Calculated properties

- V_O near the a-SiO2/β-Ga2O3(-201) interface, interface 1, depth 3.0 Å into a-SiO2, 2 silicon neighbors: r2SCAN (remark: one site in one model; a metastable level in HSE06; the same calculation in HSE06 missed its lab check) (+1/0) charge transition level above the VBM of β-Ga2O3 0.80 eV
- V_O near the a-Al2O3/β-Ga2O3(-201) interface, at a depth of 3.3 Å inside the β-Ga2O3, measured from interface 1: r2SCAN (remark: one site in one model; the same calculation in HSE06 missed its lab check) (+2/0) charge transition level above the VBM of β-Ga2O3 2.13 eV